r²SCAN, from the optical spectrum gives LiSnBi in F4̄3m (wavelength: 250, thickness: 10) a Drude plasma frequency of 2.50 eV.
r²SCAN+rVV10 gives BaCu₂P₄ in Fddd a cell volume per atom of 18.5 Å³ per atom.
DFT (r2SCAN) gives LuGaF₆ in R3̄ a calculated derivative of the energy gap with respect to ln V of -0.51 eV, a dE_g/dP of 50.4 meV per GPa and a calculated hydrostatic deformation potential of the lowest direct gap (dE_g^dir/dlnV) of -0.30 eV.
DFT (r2SCAN) gives WAl₅ in R3̄c a formation energy of -0.17 eV per atom.